Compound	System	Method	Result
second transition state in the aqueous cleavage of the Si-N bond of Si(NH2)2-NH in the ring Si(NH2)2NH(SiH2NH)2 (a cluster model of silicon nitride) by HF with H3O⁺	3 further explicit waters, etchant at 1 mol/L, its parts already together, associative path; at this point: Si-O forms	ωB97M-V/SMD//B3LYP-D4	Wiberg bond order (WBO) of the silicon–nitrogen bond to the leaving group 0.75; central Si atomic charge (IAO) 1.79 e; IAO atomic charge on the departing N atom -1.21 e; Wiberg bond index of the forming Si–O bond 0.07
intermediate in the aqueous cleavage of the Si-N bond of Si(CH2SiH3)(OH)2-NHSiH3 (a cluster model of SiCN) by acid hydrolysis with H3O⁺	3 further explicit waters, etchant at 1 mol/L, associative path; at this point: adduct	ωB97M-V/SMD//B3LYP-D4	Wiberg bond order (WBO) of the silicon–nitrogen bond to the leaving group 0.43; central Si atomic charge (IAO) 1.75 e; IAO atomic charge on the departing N atom -0.93 e
fourth intermediate in the aqueous cleavage of the Si-N bond of Si(NH2)3-N(CH3)SiH3 (a cluster model of SiCN) by water (helped by H3PO4)	3 further explicit waters, etchant at 1 mol/L, associative path; at this point: adduct	ωB97M-V/SMD//B3LYP-D4	Wiberg bond order (WBO) of the silicon–nitrogen bond to the leaving group 0.68; central Si atomic charge (IAO) 1.70 e; IAO atomic charge on the departing N atom -1.01 e
transition state in the aqueous cleavage of the Si-N bond of Si(NH2)3-N(SiH3)2 (a cluster model of silicon nitride) by HCl	3 further explicit waters, etchant at 1 mol/L, its parts already together, direct path with no adduct; at this point: Si-Cl forms and Si-N breaks	ωB97M-V/SMD//B3LYP-D4	Wiberg bond order (WBO) of the silicon–nitrogen bond to the leaving group 0.21; central Si atomic charge (IAO) 1.61 e; IAO atomic charge on the departing N atom -1.15 e; Wiberg bond index of the forming Si–Cl bond 0.63
the first intermediate in the aqueous cleavage of the Si-N bond of Si(NH2)2-NH in the ring Si(NH2)2NH(SiH2NH)2 (a cluster model of silicon nitride) by F⁻	3 further explicit waters, etchant at 1 mol/L, associative path; at this point: adduct	ωB97M-V/SMD//B3LYP-D4	Wiberg bond order (WBO) of the silicon–nitrogen bond to the leaving group 0.72; central Si atomic charge (IAO) 1.72 e; IAO atomic charge on the departing N atom -1.19 e; Si-F Wiberg bond order (new bond) 0.38
intermediate in the aqueous cleavage of the Si-N bond of Si(OH)3-N(SiH3)2 (a cluster model of silicon nitride) by H2SO4	3 further explicit waters, etchant at 1 mol/L, its parts already together, associative path; at this point: adduct	ωB97M-V/SMD//B3LYP-D4	Wiberg bond order (WBO) of the silicon–nitrogen bond to the leaving group 0.41; central Si atomic charge (IAO) 1.83 e; IAO atomic charge on the departing N atom -1.10 e
first intermediate in the aqueous cleavage of the Si-N bond of Si(SiH3)(NH2)2-NHSiH3 (a cluster model of silicon-rich nitride) by water (helped by H3PO4)	3 further explicit waters, etchant at 1 mol/L, associative path; at this point: adduct	ωB97M-V/SMD//B3LYP-D4	Wiberg bond order (WBO) of the silicon–nitrogen bond to the leaving group 0.80; central Si atomic charge (IAO) 1.36 e; IAO atomic charge on the departing N atom -1.17 e; Si-O Wiberg bond order (new bond) 0.40
the second intermediate in the aqueous cleavage of the Si-N bond of Si(NH2)2(OH)-NHSiH3 (a cluster model of silicon nitride) by water (helped by H2PO4⁻)	3 further explicit waters, etchant at 1 mol/L, associative path; at this point: adduct	ωB97M-V/SMD//B3LYP-D4	Wiberg bond order (WBO) of the silicon–nitrogen bond to the leaving group 0.80; central Si atomic charge (IAO) 1.79 e; IAO atomic charge on the departing N atom -1.18 e
third intermediate in the aqueous cleavage of the Si-N bond of Si(NHSiH3)2F-NHSiH3 (a cluster model of silicon nitride) by HF with HCl	3 further explicit waters, etchant at 1 mol/L, its parts already together, associative path; at this point: adduct	ωB97M-V/SMD//B3LYP-D4	Wiberg bond order (WBO) of the silicon–nitrogen bond to the leaving group 0.46; central Si atomic charge (IAO) 1.83 e; IAO atomic charge on the departing N atom -0.92 e; Si-O Wiberg bond order (new bond) 0.43
fourth transition state in the aqueous cleavage of the Si-N bond of Si(NH2)3-N(SiH3)2 (a cluster model of silicon nitride) by acid hydrolysis with H3O⁺	3 further explicit waters, etchant at 1 mol/L, associative path; at this point: H transfer	ωB97M-V/SMD//B3LYP-D4	Wiberg bond order (WBO) of the silicon–nitrogen bond to the leaving group 0.49; central Si atomic charge (IAO) 1.72 e; IAO atomic charge on the departing N atom -1.15 e
third intermediate in the aqueous cleavage of the Si-N bond of Si(NH2)2F-NH2 (a cluster model of silicon nitride) by H3PO4	3 further explicit waters, etchant at 1 mol/L, associative path; at this point: adduct	ωB97M-V/SMD//B3LYP-D4	Wiberg bond order (WBO) of the silicon–nitrogen bond to the leaving group 0.46; central Si atomic charge (IAO) 1.81 e; IAO atomic charge on the departing N atom -0.75 e
third transition state in the aqueous cleavage of the Si-N bond of Si(NH2)3-NH2 (a cluster model of silicon nitride) by H3PO4 with H3O⁺	3 further explicit waters, etchant at 1 mol/L, its parts already together, associative path; at this point: Si-O forms	ωB97M-V/SMD//B3LYP-D4	Wiberg bond order (WBO) of the silicon–nitrogen bond to the leaving group 0.49; central Si atomic charge (IAO) 1.72 e; IAO atomic charge on the departing N atom -0.76 e; Wiberg bond index of the forming Si–O bond 0.20
first transition state in the aqueous cleavage of the Si-N bond of SiH2(NH2)-NHSiH3 (a cluster model of hydrogen-rich nitride or polysilazane) by water (helped by H3PO4)	3 further explicit waters, etchant at 1 mol/L, associative path; at this point: Si-O forms	ωB97M-V/SMD//B3LYP-D4	Wiberg bond order (WBO) of the silicon–nitrogen bond to the leaving group 0.87; central Si atomic charge (IAO) 1.24 e; IAO atomic charge on the departing N atom -1.16 e; Wiberg bond index of the forming Si–O bond 0.21
first intermediate in the cleavage of the Si–N bond of the SiCN cluster model Si(NH2)3-NHCH3 by H3PO4 in aqueous solution	3 further explicit waters, etchant at 1 mol/L, associative path; at this point: adduct	ωB97M-V/SMD//B3LYP-D4	Wiberg bond order (WBO) of the silicon–nitrogen bond to the leaving group 0.45; central Si atomic charge (IAO) 1.73 e; IAO atomic charge on the departing N atom -0.62 e; Si-O Wiberg bond order (new bond) 0.62
fifth transition state in the aqueous cleavage of the Si-N bond of Si(NH2)2(OH)-NHSiH3 (a cluster model of silicon nitride) by two HF	3 further explicit waters, etchant at 1 mol/L, its parts already together, associative path; at this point: H transfer	ωB97M-V/SMD//B3LYP-D4	Wiberg bond order (WBO) of the silicon–nitrogen bond to the leaving group 0.41; central Si atomic charge (IAO) 1.85 e; IAO atomic charge on the departing N atom -0.94 e
fifth transition state in the aqueous cleavage of the Si-N bond of Si(NH2)2(OH)-N(SiH3)2 (a cluster model of silicon nitride) by acid hydrolysis with H3O⁺	3 further explicit waters, etchant at 1 mol/L, associative path; at this point: Si-N breaks	ωB97M-V/SMD//B3LYP-D4	Wiberg bond order (WBO) of the silicon–nitrogen bond to the leaving group 0.13; central Si atomic charge (IAO) 1.81 e; IAO atomic charge on the departing N atom -1.14 e
first intermediate in the aqueous cleavage of the Si-N bond of Si(OH)3-NH2 (a cluster model of silicon nitride) by acid hydrolysis with H3O⁺	4 further explicit waters, etchant at 1 mol/L, associative path; at this point: adduct	ωB97M-V/SMD//B3LYP-D4	Wiberg bond order (WBO) of the silicon–nitrogen bond to the leaving group 0.45; central Si atomic charge (IAO) 1.87 e; IAO atomic charge on the departing N atom -0.77 e
the second transition state in the aqueous cleavage of the Si-N bond of SiH3-NHSiH3 (a cluster model of hydrogen-rich nitride or polysilazane) by water (helped by H3PO4)	3 further explicit waters, etchant at 1 mol/L, associative path; at this point: Si-N breaks and H transfer	ωB97M-V/SMD//B3LYP-D4	Wiberg bond order (WBO) of the silicon–nitrogen bond to the leaving group 0.33; central Si atomic charge (IAO) 0.95 e; IAO atomic charge on the departing N atom -0.95 e
the intermediate in the aqueous cleavage of the Si-N bond of Si(NH2)3-NH2 (a cluster model of silicon nitride) by HF	3 further explicit waters, etchant at 1 mol/L, associative path; at this point: adduct	ωB97M-V/SMD//B3LYP-D4	Wiberg bond order (WBO) of the silicon–nitrogen bond to the leaving group 0.39; central Si atomic charge (IAO) 1.78 e; IAO atomic charge on the departing N atom -0.77 e; Si-F Wiberg bond order (new bond) 0.49
TS3 (Si–N hydrolysis assisted by H3PO4, Si nitride model cluster SiF3-NH2, aqueous phase)	3 further explicit waters, etchant at 1 mol/L, associative path; at this point: Si-N breaks	ωB97M-V/SMD//B3LYP-D4	Wiberg bond order (WBO) of the silicon–nitrogen bond to the leaving group 0.10; central Si atomic charge (IAO) 2.10 e; IAO atomic charge on the departing N atom -0.85 e
the intermediate in the aqueous cleavage of the Si-N bond of Si(OH)3-NH2 (a cluster model of silicon nitride) by HF2⁻	3 further explicit waters, etchant at 1 mol/L, associative path; at this point: adduct	ωB97M-V/SMD//B3LYP-D4	Wiberg bond order (WBO) of the silicon–nitrogen bond to the leaving group 0.43; central Si atomic charge (IAO) 1.90 e; IAO atomic charge on the departing N atom -0.78 e; Si-F Wiberg bond order (new bond) 0.50
TS1 for cleavage of the Si–N bond of Si(NH2)3–N(SiH3)2 (silicon nitride cluster model) by aqueous H3PO4	3 further explicit waters, etchant at 1 mol/L, associative path; at this point: Si-O forms	ωB97M-V/SMD//B3LYP-D4	Wiberg bond order (WBO) of the silicon–nitrogen bond to the leaving group 0.75; central Si atomic charge (IAO) 1.74 e; IAO atomic charge on the departing N atom -1.33 e; Wiberg bond index of the forming Si–O bond 0.10
third transition state in the aqueous cleavage of the Si-N bond of Si(NH2)3-N(CH3)SiH3 (a cluster model of SiCN) by F⁻	3 further explicit waters, etchant at 1 mol/L, associative path; at this point: Si-N breaks	ωB97M-V/SMD//B3LYP-D4	Wiberg bond order (WBO) of the silicon–nitrogen bond to the leaving group 0.12; central Si atomic charge (IAO) 1.82 e; IAO atomic charge on the departing N atom -0.84 e
first transition state in the aqueous cleavage of the Si-N bond of Si(NHSiH3)2F-NHSiH3 (a cluster model of silicon nitride) by acid hydrolysis with H3O⁺	3 further explicit waters, etchant at 1 mol/L, associative path; at this point: Si-O forms	ωB97M-V/SMD//B3LYP-D4	Wiberg bond order (WBO) of the silicon–nitrogen bond to the leaving group 0.83; central Si atomic charge (IAO) 1.86 e; IAO atomic charge on the departing N atom -1.19 e; Wiberg bond index of the forming Si–O bond 0.08